Calculated properties

## GdCd7Zn8AsTe7Se8 (R3m)
r2SCAN+rVV10 results
mean atomic volume: 28.2 A^3/atom

## trigonal CaPb<sub>2</sub>MgTe<sub>2</sub>O<sub>12</sub> (P-3)
r2SCAN with spin-orbit coupling results
spin splitting at the top of the valence band with the r2SCAN meta-GGA: 0.000 meV
r2SCAN Rashba coefficient α<sub>R</sub> at the valence band maximum: 0.00 eV Å
CBM spin splitting (r2SCAN): 0.000 meV
CBM Rashba splitting parameter calculated with r²SCAN: 0.00 eV Å
valley splitting Δ<sub>v</sub> of the valence band edge at the r²SCAN level: 0.000 meV

## triclinic H<sub>8</sub>Si<sub>9</sub>C<sub>4</sub>O<sub>15</sub>F<sub>6</sub> (P1)
G0W0 with the Bethe-Salpeter equation (from r2SCAN) results
calculated G0W0+BSE optical gap: 6.86 eV
lowest direct excitonic transition energy from G₀W₀ and the Bethe–Salpeter equation: 6.86 eV
calculated binding energy of the exciton associated with the optical gap: 0.75 eV

## monoclinic V<sub>2</sub>WMo<sub>2</sub>O<sub>12</sub> (P2<sub>1</sub>/c)
r2SCAN+rVV10 results
G: 30 GPa
Young modulus: 61 GPa

## ScPtAs (F-43m)
HSE results
calculated electronic band gap: 0.00 eV

## tetragonal Th<sub>2</sub>SnO<sub>5</sub> (P4/nmm)
r²SCAN results
G: 55 GPa
Young modulus: 134 GPa

## MoSi2O7 (Cc)
r2SCAN+U results
density ρ: 2.87 g cm⁻³
formation energy ΔE<sub>cp</sub> relative to the most competing phases: 43 meV per atom

## (110) orthorhombic CsGeOF surface (Pna2<sub>1</sub>)
r²SCAN results
valence band maximum below the vacuum level: 2.93 eV

## Sc7Pd40AlSn8 (I4/mmm)
r²SCAN results
mean atomic volume: 17.0 A^3/atom

## rhombohedral Be<sub>3</sub>AlN<sub>3</sub> (R3m), H<sub>i</sub> defect
r²SCAN results
remark: in a cell of 28 atoms
interstitial hydrogen binding energy: -2.89 eV
relaxation volume of one H interstitial: 6.6 Å3

## Ag1 Al1 As2 Li2 (I-42d)
r2SCAN+rVV10 results
G: 42 GPa
Young modulus: 104 GPa

## monoclinic Cd<sub>4</sub>Te<sub>2</sub>SeS (Pm)
HSE results
calculated smallest direct gap: 0.98 eV
calculated electronic band gap E<sub>g</sub> with SOC included: 0.69 eV

## tetragonal Sr<sub>5</sub>MgP<sub>2</sub>F (I4/mcm)
r²SCAN results
net magnetic moment μ: 0.00 μB/atom

## NaSc3B4Sb2 (P-3m1)
r²SCAN results
ΔH<sub>f</sub>: -0.71 eV/atom

## ScZrTe4 (P2/m), (100) surface
r2SCAN+rVV10 results
electron work function: 5.66 eV

## Rh2InH2 (I4/mmm)
r2SCAN+rVV10 results
mean atomic volume: 10.5 A^3/atom

## (211) Nowotny–Juza LiZnN surface
r²SCAN results
surface energy per unit area: 1.41 J/m^2

## tetragonal Zn<sub>2</sub>InAl<sub>3</sub>Se<sub>8</sub> (P-4)
HSE results
calculated electronic band gap: 2.82 eV

## rhombohedral Mg<sub>7</sub>Hg<sub>6</sub>MoTe<sub>13</sub>I (R3)
r2SCAN+rVV10 results
density ρ: 5.62 g cm⁻³
formation energy ΔE<sub>cp</sub> relative to the most competing phases: 143 meV per atom
atomisation energy per atom: 2.53 eV/atom
N(E<sub>F</sub>): 0.01 per eV per atom

## AgBa2Li2AsTe2 (P-3m1), point defect Vac_Te×
r2SCAN+rVV10 results
total magnetic moment change ΔM upon vacancy formation: 0.03 μB

## tetragonal KIn<sub>9</sub>As<sub>8</sub>Te<sub>2</sub> (I-4m2)
r2SCAN+rVV10 results
mean atomic volume: 29.6 A^3/atom

## (211) tetragonal PbMg<sub>2</sub>O<sub>4</sub> surface (P4<sub>1</sub>22)
r²SCAN results
remark: may be polar
surface energy per unit area: 1.41 J/m^2

## monoclinic Rb<sub>3</sub>ScBr<sub>6</sub> (P2<sub>1</sub>/c)
derived from HSE06, and from the study of self-trapping (r2SCAN+rVV10, with the carrier's self-interaction removed), with any spin-orbit correction results
calculated separation of the self-trapped hole level from the CBM (any SOC correction included in the gap): 2.35 eV

## ScHf5S8 (C2/m)
r²SCAN results
net magnetic moment μ: 0.00 μB/atom

## La4O4SeS2 (Amm2)
r²SCAN results
calculated smallest direct gap: 2.54 eV

## tetragonal Ba<sub>31</sub>YO<sub>31</sub>N (P4mm)
r2SCAN0 results
mean atomic volume: 20.8 A^3/atom

## Cs4Cd6S9 (P-1)
r²SCAN results
ΔH<sub>f</sub>: -0.99 eV/atom

## Zr2TiN4 (Pnma), (301) surface
r²SCAN results
remark: may be polar
surface energy per unit area: 1.65 J/m^2

## thortveitite-type Ca<sub>2</sub>As<sub>2</sub>O<sub>7</sub>
r²SCAN results
net magnetic moment μ: 0.00 μB/atom

## epsilon-TiO
r2SCAN+U results
bulk modulus K: 191 GPa

## chalcopyrite CdSiAs<sub>2</sub> (I-42d)
a fit to the RPA's screening (on r2SCAN's bands) results
screening parameter μ: 1.20 Å⁻¹

## MnCo2B (Pnma), (111) surface
r²SCAN results
electron work function: 4.24 eV